Compound	Symmetry	System	Functional	Remark	Result
BiInSb2Se6	Cm, monoclinic	-	HSE06+D3	doubtful	harmonic mean of the directional hole effective masses 0.712 m_e
(010) CoZnSn surface	Ama2, orthorhombic	film thickness 8.1 Å	HSE06	-	near-Fermi-level density of states (DOS, window half-width ≈ 0.2 eV) 0.304 states/eV per atom; degree of spin polarisation around EF -3.05 %; highest spin moment of any atom 1.873 Bohr magnetons